{"formula": "CaAlAsO", "sg": "P63mc", "case": "(11-20) surface, 9.7 Å film", "xc": "sX-LDA", "computed smallest direct gap [eV]": 2.479}
{"formula": "Ba4 Cl1 Sb1 Te2", "sg": "I4/mmm", "xc": "r2SCAN", "computed smallest direct gap [eV]": 0.925}